Calculated properties

| crystal | space group | functional | result |
|---|---|---|---|
| Ba4 Eu1 O12 Pt3 | #12 | DFT-r2SCAN | electrons per atom (filled shells, Pt 5d) 7.6; band centre from the Fermi level (filled shells, Pt 5d) -4.08 eV; electrons per atom (filled shells, O 2p) 5.0; band centre from the Fermi level (filled shells, O 2p) -3.08 eV |
| Au4 Sc3 Zr1 | #166 | DFT-r2SCAN | electrons per atom (filled shells, Sc 3d) 1.8; band centre from the Fermi level (filled shells, Sc 3d) -2.49 eV; electrons per atom (filled shells, Zr 4d) 3.2; band centre from the Fermi level (filled shells, Zr 4d) -2.46 eV; electrons per atom (filled shells, Au 5d) 9.6; band centre from the Fermi level (filled shells, Au 5d) -5.28 eV |
| As1 C1 Hf2 | #160 | DFT-r2SCAN | electrons per atom (filled shells, Hf 5d) 2.9; electrons per atom (filled shells, C 2p) 3.4; band centre from the Fermi level (filled shells, C 2p) -3.25 eV; electrons per atom (filled shells, As 4s) 1.5; band centre from the Fermi level (filled shells, As 4s) -10.97 eV; electrons per atom (filled shells, As 4p) 3.8 |
| La1 Li1 Pd1 Sn1 | #216 | DFT-r2SCAN | electrons per atom (filled shells, La 5d) 2.5; band centre from the valence band top (filled shells, La 5d) -2.00 eV; electrons per atom (filled shells, La 4f) 0.2; band centre from the valence band top (filled shells, La 4f) -2.08 eV; electrons per atom (filled shells, Pd 4d) 9.2; band centre from the valence band top (filled shells, Pd 4d) -3.03 eV |
| weberite Na2CuInF7 | - | r²SCAN+U | electrons per atom (filled shells, F 2p) 5.7; band centre from the valence band top (filled shells, F 2p) -2.76 eV |
| La2Cu3Sn | Fmmm | DFT-r2SCAN | electrons per atom (filled shells, Sn 5s) 1.4; band centre from the Fermi level (filled shells, Sn 5s) -7.41 eV; electrons per atom (filled shells, Sn 5p) 3.2; band centre from the Fermi level (filled shells, Sn 5p) -1.98 eV |
| Cs2 Cu2 O19 Si8 | #11 | r²SCAN+U | electrons per atom (filled shells, O 2p) 5.2; band centre from the valence band top (filled shells, O 2p) -3.32 eV |
| Ba3 O9 Tc2 Y1 | #194 | DFT-r2SCAN | electrons per atom (filled shells, O 2p) 5.0; band centre from the Fermi level (filled shells, O 2p) -3.50 eV |
| B2 Sb1 Ti5 | #140 | DFT-r2SCAN | electrons per atom (filled shells, Sb 5p) 3.8; band centre from the Fermi level (filled shells, Sb 5p) -3.82 eV |
| Ag1 Br6 In1 Rb2 | #14 | r²SCAN+rVV10 | electrons per atom (filled shells, In 5p) 1.5; electrons per atom (filled shells, Br 4p) 5.5; band centre from the valence band top (filled shells, Br 4p) -1.86 eV |
| K2Te | Fm-3m | r²SCAN+rVV10 | electrons per atom (filled shells, K 3p) 6.0; band centre from the valence band top (filled shells, K 3p) -13.37 eV; electrons per atom (filled shells, Te 5s) 1.8; band centre from the valence band top (filled shells, Te 5s) -8.65 eV; electrons per atom (filled shells, Te 5p) 5.4; band centre from the valence band top (filled shells, Te 5p) -0.21 eV |
| Bi2 Mg2 Sr1 | #164 | r²SCAN+rVV10 | electrons per atom (filled shells, Bi 6s) 1.8; band centre from the valence band top (filled shells, Bi 6s) -10.50 eV; electrons per atom (filled shells, Bi 6p) 4.9; band centre from the valence band top (filled shells, Bi 6p) -1.92 eV |
| Co1 O6 Pb2 Zn1 | #146 | r²SCAN+U | electrons per atom (filled shells, Pb 6s) 1.0; band centre from the Fermi level (filled shells, Pb 6s) -7.56 eV; electrons per atom (filled shells, Pb 6p) 0.9; band centre from the Fermi level (filled shells, Pb 6p) -4.14 eV; electrons per atom (filled shells, Zn 3d) 9.9; band centre from the Fermi level (filled shells, Zn 3d) -4.78 eV |
| Cr1 Te6 Ti3 | #148 | DFT-r2SCAN | electrons per atom (filled shells, Te 5p) 4.5; band centre from the Fermi level (filled shells, Te 5p) -3.24 eV |
| Ga3 Mg2 Pt4 | #64 | DFT-r2SCAN | electrons per atom (filled shells, Pt 5d) 9.1; band centre from the Fermi level (filled shells, Pt 5d) -3.65 eV; electrons per atom (filled shells, Ga 4s) 1.2; band centre from the Fermi level (filled shells, Ga 4s) -7.44 eV; electrons per atom (filled shells, Ga 4p) 2.4; band centre from the Fermi level (filled shells, Ga 4p) -4.19 eV |
| Br6 Cl2 Pb3 Sn1 | #12 | r²SCAN+rVV10 | electrons per atom (filled shells, Br 4p) 5.4; band centre from the valence band top (filled shells, Br 4p) -2.27 eV; electrons per atom (filled shells, Cl 3p) 5.5; band centre from the valence band top (filled shells, Cl 3p) -2.69 eV |
| Nd3Co3Ga | Cmcm | DFT-r2SCAN | electrons per atom (filled shells, Nd 5d) 2.3; band centre from the Fermi level (filled shells, Nd 5d) -1.88 eV; electrons per atom (filled shells, Co 3d) 7.8; band centre from the Fermi level (filled shells, Co 3d) -2.15 eV; electrons per atom (filled shells, Ga 4s) 1.2; band centre from the Fermi level (filled shells, Ga 4s) -6.81 eV |
| Ca8 Cu1 N2 | #12 | DFT-r2SCAN | electrons per atom (filled shells, Cu 3d) 9.9; band centre from the Fermi level (filled shells, Cu 3d) -3.06 eV; electrons per atom (filled shells, N 2p) 4.9; band centre from the Fermi level (filled shells, N 2p) -2.68 eV |
| AuAl7 | Fm-3m | DFT-r2SCAN | electrons per atom (filled shells, Au 5d) 9.5; band centre from the Fermi level (filled shells, Au 5d) -6.08 eV; electrons per atom (filled shells, Al 3p) 2.1; band centre from the Fermi level (filled shells, Al 3p) -4.64 eV |
| MgNiRuGa | Pmmm | DFT-r2SCAN | electrons per atom (filled shells, Ga 4p) 2.5; band centre from the Fermi level (filled shells, Ga 4p) -3.43 eV |
| Cs3La2AcS6 | C2/m | r²SCAN+rVV10 | electrons per atom (filled shells, Ac 5f) 0.5; band centre from the valence band top (filled shells, Ac 5f) -1.93 eV; electrons per atom (filled shells, S 3p) 4.9; band centre from the valence band top (filled shells, S 3p) -0.84 eV |
| Ba3 Ga2 Pd7 | #166 | DFT-r2SCAN | electrons per atom (filled shells, Ba 5p) 5.9; band centre from the Fermi level (filled shells, Ba 5p) -13.86 eV; electrons per atom (filled shells, Pd 4d) 9.5; band centre from the Fermi level (filled shells, Pd 4d) -2.95 eV; electrons per atom (filled shells, Ga 4s) 1.3; band centre from the Fermi level (filled shells, Ga 4s) -6.76 eV |
| La6 O12 Os1 | #148 | DFT-r2SCAN | electrons per atom (filled shells, O 2p) 4.8; band centre from the valence band top (filled shells, O 2p) -2.63 eV |
| Cs1 I6 Li2 Sc1 | #148 | r²SCAN+rVV10 | electrons per atom (filled shells, Cs 5p) 6.0; band centre from the valence band top (filled shells, Cs 5p) -7.61 eV; electrons per atom (filled shells, Sc 3d) 1.6; electrons per atom (filled shells, I 5p) 5.5; band centre from the valence band top (filled shells, I 5p) -1.38 eV |
| Cu7 La1 Zn5 | #44 | DFT-r2SCAN | electrons per atom (filled shells, La 5d) 2.9; band centre from the Fermi level (filled shells, La 5d) -2.34 eV; electrons per atom (filled shells, La 4f) 0.2; band centre from the Fermi level (filled shells, La 4f) -2.13 eV; electrons per atom (filled shells, Cu 3d) 9.8; band centre from the Fermi level (filled shells, Cu 3d) -3.07 eV |
| La2 Ni2 Ru1 | #15 | DFT-r2SCAN | electrons per atom (filled shells, La 5d) 2.4; band centre from the Fermi level (filled shells, La 5d) -2.20 eV; electrons per atom (filled shells, La 4f) 0.2; band centre from the Fermi level (filled shells, La 4f) -1.59 eV; electrons per atom (filled shells, Ni 3d) 8.8; band centre from the Fermi level (filled shells, Ni 3d) -1.84 eV |
| Ba2 Ga1 In3 | #8 | DFT-r2SCAN | electrons per atom (filled shells, Ba 5p) 5.9; band centre from the Fermi level (filled shells, Ba 5p) -14.26 eV; electrons per atom (filled shells, In 5s) 1.2; band centre from the Fermi level (filled shells, In 5s) -5.70 eV; electrons per atom (filled shells, In 5p) 2.5; band centre from the Fermi level (filled shells, In 5p) -2.41 eV |
| C17H11AuClN5Pt | Cmc21 | r²SCAN+rVV10 | electrons per atom (filled shells, Pt 5d) 8.4; band centre from the valence band top (filled shells, Pt 5d) -2.46 eV; electrons per atom (filled shells, Au 5d) 9.4; band centre from the valence band top (filled shells, Au 5d) -2.63 eV; electrons per atom (filled shells, C 2p) 2.6; band centre from the valence band top (filled shells, C 2p) -5.27 eV |
| La1 Rh2 Si1 Zn1 | #129 | DFT-r2SCAN | electrons per atom (filled shells, Zn 3d) 10; band centre from the Fermi level (filled shells, Zn 3d) -7.40 eV; electrons per atom (filled shells, Si 3p) 2.7; band centre from the Fermi level (filled shells, Si 3p) -3.74 eV |
| Ag2 In1 Zr1 | #99 | DFT-r2SCAN | electrons per atom (filled shells, In 5p) 2.4; band centre from the Fermi level (filled shells, In 5p) -3.15 eV |
| BaFeSi4O10 | P4/nmm | r²SCAN+U | electrons per atom (filled shells, Ba 5p) 6.0; band centre from the valence band top (filled shells, Ba 5p) -12.07 eV; electrons per atom (filled shells, Fe 3d) 6.1; band centre from the valence band top (filled shells, Fe 3d) -3.21 eV; electrons per atom (filled shells, Si 3p) 0.9; band centre from the valence band top (filled shells, Si 3p) -6.49 eV |
| C32H36N2O4S2 | P-1 | r²SCAN+rVV10 | electrons per atom (filled shells, N 2p) 3.5; band centre from the valence band top (filled shells, N 2p) -3.84 eV; electrons per atom (filled shells, S 3p) 3.8; band centre from the valence band top (filled shells, S 3p) -3.85 eV |